First-principles data

| formula | symmetry | case | functional | result |
|---|---|---|---|---|
| Pb₃SSe₂ | #164 | biaxial ε∥ = -0.75%, (0001) plane | r²SCAN | frequency of the lowest Γ-point optical mode (negative values denote imaginary frequencies) 31.52 cm⁻¹ |
| magnesium indate | #64 | - | vdW-DF2 | computed minimum vertical band gap 0.425 eV |
| Ti3PtS8 | R-3m | at 1.5 GPa | HSE06+D3(BJ) | computed minimum vertical band gap 0.678 eV |
| WRu₃ | #44 | -4.5% axial strain in the [001] direction | r²SCAN | longest Ru bond length in the first coordination shell 2.800 angstrom; mean strain normal to the load axis 1.379 % |
| Zr₂TiWSi₄ | #6 | - | rev-vdW-DF2 | density of states N(E) averaged over approximately EF ± 0.2 eV 0.548 states/eV per atom |
| Hg3Zn2Te5 | Cm | - | Stillinger-Weber (force field) | arithmetic mean of the Voigt and Reuss shear moduli 16.44 GPa; VRH-averaged elastic modulus E 44.11 GPa; VRH Poisson's ratio 0.342; polycrystalline longitudinal sound velocity 3.073 km s⁻¹; S-wave velocity of the polycrystalline material 1.507 km s⁻¹; Debye temperature from elastic constants 159.7 K |
| TiTa2NiAl8 | Pmm2 | - | PET-OMat-S (machine-learned potential) | frequency of the lowest Γ-point optical mode (negative values denote imaginary frequencies) 73.48 cm⁻¹ |
| CsLaGe₂O₆ | #123 | - | r²SCAN+D3(BJ) | volume 11.9 A^3/atom |